[r2SCAN] Ru6YAs4 (space group P-6m2, No. 187), neutral Ru vacancy (VRu) (12-fold site), 33-atom host supercell, chemical potentials taken from the elemental phases: formation energy = 0.60 eV
[PBEsol] Y3PO3 (space group P-1, No. 2), neutral P vacancy (VP), 28-atom host supercell, chemical potentials taken from the elemental phases: formation energy = 3.96 eV
[r²SCAN+rVV10] In4GaAs5 (space group Cm), neutral As vacancy (site 5 of 5), 30-atom cell, from the pure elements (remark: doubtful: it includes the strain energy of another functional's geometry): formation energy = 2.69 eV
[r²SCAN+rVV10] PdRh2Y5 (space group Fmmm, No. 69), neutral Pd vacancy (VPd), 32-atom host supercell, chemical potentials taken from the elemental phases: formation energy = 2.66 eV